Calculated properties

## amorphous GeS2 network, reaction S-S + HCl → S-Cl + H-S of one molecule with one S-S bond, at one 2.05 Å bond picked for a low transition state, with the attacked S bonded to 1 S and 1 Ge, and the leaving S to 1 S and 1 Ge at an angle of 100° to the bond, at the transition state
r2SCAN+rVV10 results
remark: a learned potential made the glass; the highest of 2 saddles; the attacked bond doesn't fully break
distance from the attacked S to the leaving S: 2.12 Å
distance from the attacked S to the molecule's Cl: 2.69 Å
distance from the molecule's Cl to the transferred H: 4.55 Å
distance from the leaving S to the transferred H: 1.37 Å